Crystal, Case, Functional, Isotropic ¹³C hyperfine coupling a [MHz], Axial ¹³C hyperfine coupling b (A∥ = a + 2b) [MHz], Net spin on the atom (in its Voronoi cell) [electrons]
diamond (C), "Cu_C, charge -1, spin 1, about C2v symmetry, nucleus: C with 4 C at 1.53 to 1.55 Å, 3.97 Å from the atom with the most spin, mean of 4 alike", PBEsol on HSE06 geometries, 11.8, 1.75, 0.026
4H-CSi, "B_Si–B_Si center, 4H polytype, charge -1, spin 1/2, on the hexagonal site of Si and the hexagonal site of Si, about C1 symmetry, nucleus: C with 1 B at 1.79 Å and 3 Si at 1.88 to 1.89 Å, 2.72 Å from the atom with the most spin", DD-PBE0 on HSE06 geometries, 40.4, 8.08, 0.078